Computed values

Task: estimate the DFT-r2SCAN result for OsNa$_3$O$_5$ (P3$_1$21).
Answer: shear modulus of elasticity 24.3 GPa, Young modulus 62.7 GPa, lateral contraction ratio ν 0.29, mass per unit volume 4.80 g cm⁻³, bulk modulus B 50.2 GPa and A$_U$ 0.06

Task: estimate the DFT-r2SCAN result for Rh4Zn2SnSi (P4/mmm).
Answer: shear modulus of elasticity 81.1 GPa, Young modulus 215 GPa, lateral contraction ratio ν 0.33, mass per unit volume 10.3 g cm⁻³, bulk modulus B 207 GPa and A$_U$ 0.57

Task: estimate the DFT-r2SCAN result for RhNi$_3$La$_2$ (R$\bar{3}$m).
Answer: shear modulus of elasticity 29.6 GPa, Young modulus 82.1 GPa, lateral contraction ratio ν 0.38, mass per unit volume 9.16 g cm⁻³, bulk modulus B 119 GPa and A$_U$ 0.29

Q: What does DFT-r2SCAN give for IrRhNi$_2$ (Cm)?
A: The shear modulus of elasticity is 115 GPa, the Young modulus is 296 GPa, the lateral contraction ratio ν is 0.29, the mass per unit volume is 13.8 g cm⁻³, the bulk modulus B is 227 GPa and the A$_U$ is 0.96.